First-principles data

tetragonal NiCuAl in I4mm
functional: SCAN
electronic density of states near the Fermi level (within about 0.2 eV): 0.435 states/eV per atom
mean Fermi speed: 6.682 10⁵ m/s